ωB97X-D3(BJ) gives the reaction of gaseous Ru(CH$_{2}$CHCH$_{2}$)$_{2}$(cod) with Si$_{2}$H$_{6}$ to give RuH(CH$_{2}$CHCH$_{2}$)(cod) and CH$_{2}$CHCH$_{2}$SiH$_{2}$SiH$_{3}$ (cod: 1,5-cyclooctadiene) a length of the reacting Ru–C bond in the first reactant of 2.17 Å, a Mayer bond index for the Ru-C bond that reacts in the first reactant of 1.85, a Hirshfeld stockholder charge of the first reactant's ruthenium atom of 0.40 e, a R_Si–H (reacting bond in reactant 2) of 1.49 Å, a Mayer bond order in reactant 2 of the Si–H bond involved in the reaction of 0.95 and a q$_{Hirshfeld}$(Si) at the reaction site in reactant 2 of 0.2 e.